Calculated properties

compound & symmetry & theory & cell volume per atom [A^3/atom] \\
\hline
PbZn5Se6 & #156 & SevenNet-0 (machine-learned potential) & 25.7 \\